Calculated properties

The N_O–Ta_Hf center in ordered Hf0.5Zr0.5O2 (Pc, monoclinic) (polar orthorhombic phase, Hf and Zr in alternate (001) planes, charge -1, spin 1/2, on the O site with 2 Hf and 2 Zr at a mean 2.19 Å, about C1 symmetry, nucleus: Zr with 6 O at 2.07 to 2.28 Å and 1 N at 2.09 Å, 3.42 Å from the atom with the most spin) was studied in PBEsol on HSE06 geometries (remark: not checked against measurements), where its ⁹¹Zr nuclear quadrupole coupling constant (NQCC) equals 27.9 MHz.

The Cl_O–Ga_Zr center in monoclinic zirconia (charge -1, spin 1/2, on the O site with 3 Zr at a mean 2.09 Å, about C1 symmetry, nucleus: Zr with 7 O at 2.03 to 2.32 Å, 3.97 Å from the atom with the most spin) was studied in DD-PBE0 on HSE06 geometries (remark: not checked against measurements; this charge is never the stable one), where its ⁹¹Zr nuclear quadrupole coupling constant (NQCC) equals -30.7 MHz.